Calculated properties

Calculations on BiMgS2Br in C2/m with vdW-DF-C09 (remark: doubtful: it includes the strain energy of another functional's geometry) yield a formation energy from the elements of -1.2 eV atom⁻¹.

Calculations on Ir5V in Cmmm with MACE-MPA-0 (machine-learned potential) yield a formation energy from the elements of -0.3 eV atom⁻¹.

Calculations on Mg4CuZn in I422 with HSE06 (remark: doubtful: it includes the strain energy of another functional's geometry) yield a formation energy from the elements of -0.1 eV atom⁻¹.

Calculations on Hf7TiRu2 in P1 with PBEsol yield a formation energy from the elements of -0.3 eV atom⁻¹.